Calculated properties

elementary step Ni(CH$_2$CHCH$_2$)$_2$* → Ni(CH$_2$CHCH$_2$)(CH$_2$CHCH)* + H* on NiSi(111) (Ni/Si termination, N(CH$_3$)$_2$ precoverage 2.6 nm⁻²), 1.16 nm² cell
functional: rev-vdW-DF2
remark: this method missed its lab check on clean surfaces' barriers; the layer rearranges into a higher form than its reference, and a lower one may exist; it binds differently on the clean surface
change in transition-state energy from the clean surface, with both energies relative to the gas: 1.16 eV

BH$_2$* on (CH$_3$)$_3$CN-precovered Mo(321), 3.0 (CH$_3$)$_3$CN nm⁻², 1.67 nm² cell
functional: r2SCAN+rVV10//rev-vdW-DF2
remark: the same calculation in rev-vdW-DF2 missed its lab check on clean surfaces; the layer rearranges into a lower form than its reference; the search may have missed a lower arrangement of the layer
formation energy relative to BH$_3$(g) and H$_2$(g): -3.16 eV

Nb substituting for Hf in a Mo(110)/monoclinic HfO$_2$(010)/Mo(110) stack, 2.4 Å from the electrode's outer plane at interface 1, at a site bonded to 1 Mo + 5 O, 9.4×10¹³ per cm²
functional: DFT-HSE06
remark: one site in one model; includes another atom's leaving its site
number of electrons transferred from the defect to the electrode (Bader): -0.49
Bader partial charge of Nb: 1.69 e

amorphous In-Zn-O with In:Zn = 2:1, O atom (bonded to 3 In and 1 Zn; 3.12 Å from the defect) at an O vacancy (charge 0; the missing O was bonded to 3 In; nearest metals In at 1.9 Å, In at 2.0 Å, In at 2.5 Å, Zn at 3.0 Å and Zn at 3.1 Å)
functional: HSE06 on r2SCAN geometries
remark: such values missed their lab check; a learned potential made the glass
C_Q(¹⁷O): 5.19 MHz

cation-codoped polar orthorhombic HfO$_2$ containing Al (9.38% of cation sites) and V (9.38% of cation sites), stress-free, one quasi-random Hf26Al3V3O64 cell
functional: r2SCAN+rVV10
volumetric mass density: 9.371 g/cm3
effective frequency of the polar lattice vibrations: 235 cm-1

the aqueous cleavage of the Si-Si bond of SiHF-Si on an edge of a ten-atom cage cut from silicon and capped with H, as on a (100) face (a cluster model of silicon) by water (helped by NH3), 3 further explicit waters, etchant at 1 mol/L, associative path
functional: PBE0-D3(BJ)/SMD//B3LYP-D4
remark: this method missed its lab check
G(reactant complex) − G(separated reactants) at 25 °C: 32.2 kJ/mol
ΔG‡(TS1) vs. separated reactants (Si–O formation + H transfer, 25 °C): 29.2 kJ/mol
ΔG of the first intermediate (adduct) vs. separated reactants at 25 °C: 11.3 kJ/mol
ΔG of the second intermediate vs. separated reactants (bond broken, new group bound to the center, 25 °C): 18.6 kJ/mol
ΔG(separated reactants → H-transfer TS3) at 25 °C: 20.4 kJ/mol
ΔG of the product complex vs. separated reactants (25 °C): -51.3 kJ/mol

SiHCl$_3$(a) → SiCl$_3$(a) + H(a) on Si-terminated NbSi$_2$(10$\bar{1}$2) predosed to a coverage of 6.5 Br atoms/nm², 1.53 nm² cell
functional: r2SCAN+rVV10//rev-vdW-DF2
remark: the same calculation in rev-vdW-DF2 missed its lab check on clean surfaces' barriers; the surface itself rearranges; the barrier may be too high, as the path starts above the reactants' lowest state; the layer rearranges into a higher form than its reference, and a lower one may exist
activation energy (E$_a$) relative to the adsorbed reactant state: 1.45 eV

SiO$_2$(101) (α-cristobalite, 4.9 NH$_2$/nm²), band of the Si-N stretch of NH bonded to Hf and Si (one mode per cell) at the reacting site after the step N-H* + Hf(NEtMe)4 → N-Hf(NEtMe)3* + HNEtMe, 1.6 nm² cell
functional: rev-vdW-DF2
remark: not checked against measurements; one of several forms of this termination; the product may have lower forms
per-cell infrared absorption intensity for light polarized normal to the surface: 160 km/mol

amorphous indium gallium zinc oxide with an atomic ratio of In:Ga:Zn = 3:2:1, In atom (bonded to 4 O; 3.83 Å from the defect) at interstitial H (charge -1; as a hydroxyl; nearest metals Ga at 2.3 Å, Ga at 2.6 Å, Zn at 2.6 Å, Ga at 2.7 Å and In at 2.9 Å)
functional: DFT-r2SCAN
remark: not checked against measurements; a learned potential made the glass; it may ionize in a larger cell; metals trap two of the electrons, and in HSE06 such forms are almost never as stable as charge +1; without the cell's charged background, about 0.2 eV higher per unit of positive charge; with the core hole its sign may differ
initial-state In 1s core-level binding energy shift relative to the In average in the defect-free film: 0.23 eV
change in the atom's initial-state In 1s binding energy on introducing the defect: 0.09 eV

two-layer stack of CdI$_2$-type ZnBr$_2$ atop ZrSe$_2$ in antiparallel AbC BaC order, sites lettered from the bottom, anions in capitals, strained to a common lattice
functional: rev-vdW-DF2
remark: not checked against measurements
valence band maximum with respect to the top-surface vacuum level: -5.660 eV
CBM vs. vacuum (top surface): -5.292 eV

thermal atomic layer deposition of nickel on Ni(111) from allyl(cyclopentadienyl)nickel and then N$_2$H$_4$, doses: 10 Pa for 2 s then 100 Pa for 10 s, with 5 s purges
functional: a mean-field microkinetic model on rev-vdW-DF2 (worse than guessing on published processes)
remark: this model missed its lab check; the model has no sink for the precursor's carbon, so any that stays limits growth; no sign that the precursor is stable; saturation is unsure, as dense layers rebuild the surface; rests on which adsorbates are assumed to crowd each other; the precursor may go on decomposing, so the real window may end far lower; the film may be impure
upper temperature limit of the ALD window (scanned from 50 to 400 °C): 400 °C

zinc-blende SiGe in F-43m, Nb on Si's site, an ordered alloy, charge 0, spin 1/2, about D2d symmetry, nucleus: Si with 4 Ge at 2.40 Å, 3.95 Å from the atom with the most spin, mean of 4 alike
functional: DFT-HSE06
remark: the isotropic part lacks core polarization
²⁹Si A-tensor principal component of least magnitude: -0.93 MHz
²⁹Si hyperfine parameter A$_2$ (principal values ordered by magnitude): -1.89 MHz
²⁹Si HF tensor principal value A$_{ii}$ (largest in magnitude): -1.93 MHz

Al(CH$_3$CH(CH$_2$)CH$_3$)F$_2$* → Al(CH$_3$CH(CH$_2$)CH$_3$)F* + F* on the Al/Ru-terminated RuAl(110) surface
functional: RPBE//rev-vdW-DF2
remark: the top lies below the separated reactants or products
activation energy (E$_a$) relative to the adsorbed reactant state: 0.53 eV
transition-state energy relative to the gas-phase reactant: -0.10 eV

hexagonal La$_2$O$_3$, Cr substitutional on La ($\mathrm{Cr_{La}}$), charge -1, spin 2, about C1 symmetry, nucleus: Cr with 4 O at 2.00 to 2.11 Å, part of the defect and with the most spin
functional: PBEsol on HSE06 geometries
net spin within the atom's Voronoi cell: 3.596 electrons

CdSe:Cl (wurtzite, P6₃mc) with Cl replacing 2.78% of the Se atoms (4.9×10²⁰ cm⁻³), periodic array of neutral dopants, at the undoped r2SCAN+rVV10 lattice, no spin-orbit coupling
functional: LAK on r2SCAN geometries
remark: not checked against measurements
number of delocalised electrons contributed per dopant: 1

bond cleavage in H$_2$O* yielding OH* and H* on the (111) facet of Rh after preadsorption of 1.9 C5H4Et per nm², 1.57 nm² cell
functional: r2SCAN+rVV10//rev-vdW-DF2
remark: the same calculation in rev-vdW-DF2 missed its lab check on clean surfaces' barriers; the slab's lower magnetic state isn't used
activation energy (E$_a$) relative to the adsorbed reactant state: 0.71 eV
reverse activation energy relative to the separately adsorbed products: 0.96 eV
transition-state energy relative to the gas-phase reactant: 0.20 eV

As$_2$Se$_3$ in C2/m, I substitutional on Se ($\mathrm{I_{Se}}$), on the 4i site with 3 As neighbours at a mean 2.58 Å, with the pure elements as reservoirs
functional: DFT-HSE06
remark: not checked against measurements
ΔH$_f$ (E$_F$ = E$_{VBM}$ + E$_g$/2): 0.21 eV
most stable charge state with the Fermi level at midgap: 1 e
defect formation energy at the valence band maximum (q = +1): -0.30 eV
defect formation energy at the valence band maximum (q = -1): 1.25 eV

bare (110) surface of GaAs, etch step *AsH + HCl(g) → Cl (on 1 Ga) + *AsH-H (HCl splitting its H-Cl bond; once the site has reacted with 1 HCl), 1.35 nm² cell
functional: transition-state theory on rev-vdW-DF2//r2SCAN+rVV10
remark: not checked against measurements; a barrierless path may exist
log10 of the reaction rate per free site in s⁻¹ from the gas phase at 1 Torr and 250 °C: 2.1
log10 of the reaction rate per free site in s⁻¹ from the gas phase at 1 Torr and 600 °C: 2.6
log10 of the elementary-step rate constant in s⁻¹ from the adsorbed state at T = 25 °C: 0.4
log10 of the elementary-step rate constant in s⁻¹ from the adsorbed state at T = 250 °C: 5.9
log10 of the elementary-step rate constant in s⁻¹ from the adsorbed state at T = 600 °C: 8.8

CoF$_2$ (110) surface, reaction Co* + 2 F* + CH4(g) → Co vacancy + CoF(CH3)(g) + HF(g) at a top Co atom (originally bonded to 5 F), 1.25 nm² cell
functional: HSE06-D3(BJ)//r2SCAN+rVV10
remark: r2SCAN+rVV10 missed its lab check on which materials etch
ΔE$_{rxn}$ per atom removed (overall reaction): 5.62 eV

reaction Ni(acac)2* → Ni(acac)* + acac* on Al/Ni-terminated NiAl(110) precovered with 21.9 Ni per nm², 1.64 nm² cell, acac: acetylacetonate
functional: optB88-vdW//rev-vdW-DF2
remark: the same calculation in rev-vdW-DF2 missed its lab check on clean surfaces' barriers; the program warned about an electronic state; only an estimate, as no saddle converged
activation energy (E$_a$) relative to the adsorbed reactant state: 0.85 eV

alpha-Al2O3 in R-3c, Hf on Al's site next to Zn on Al's site, charge -1, spin 1/2, about C1 symmetry, nucleus: Al with 6 O at 1.85 to 2.00 Å, 3.52 Å from the atom with the most spin
functional: DD-PBE0 on HSE06 geometries
remark: the isotropic part lacks core polarization
²⁷Al isotropic hyperfine coupling constant: 24.6 MHz
²⁷Al anisotropic hyperfine constant b (A∥ = a + 2b): 1.36 MHz

a shorted capacitor of polar (Pca21) HfO2 (111) between Ru(0001) electrodes, 6 cation planes thick, hcp Ru strained to fit the film, abrupt single-domain model, polarization counted from cubic fluorite, with 1/2 O added and 1/2 H added for each outermost cation at its top interface, polarized away from the top interface
functional: PBEsol with a finer k-mesh on r2SCAN+rVV10 geometries
remark: the same calculation in HSE06 missed its lab check
electron Schottky barrier height with polarization pointing away from the interface: 2.20 eV
n-type Schottky barrier with polarisation pointing towards the interface: 2.03 eV
E$_F$ − E$_V$ at the interface that the polarisation points away from: 2.15 eV
Φ$_p$ (P pointing toward the interface): 2.32 eV

monoclinic HfO$_2$ in P2$_1$/c, pair made of a N substitutional on O and an O monovacancy ($\mathrm{N_{O}}$–$\mathrm{V_{O}}$), on the O site with 4 Hf neighbours at a mean 2.20 Å and the O site with 3 Hf neighbours at a mean 2.08 Å, net spin 0 μB at charge +1 and 1 μB at charge 0
functional: HISS
remark: the host also self-traps holes; such barriers missed their lab check, and real ones can be far lower
Marcus activation energy for hole capture by the defect in charge state 0: 2.33 eV

zinc-blende GaP in F$\bar{4}$3m, pair made of an O substitutional on P and a Ga monovacancy ($\mathrm{O_{P}}$–$\mathrm{V_{Ga}}$), charge -1, spin 1/2, about C1 symmetry, nucleus: P with 3 Ga at 2.32 to 2.36 Å, 3.44 Å from the atom with the most spin
functional: PBEsol on HSE06 geometries
remark: the isotropic part lacks core polarization; in a test radical the isotropic part was over 25% off the all-electron value
³¹P Fermi contact hyperfine constant: 372 MHz
³¹P anisotropic hyperfine coupling constant b (A∥ = a + 2b): 77.7 MHz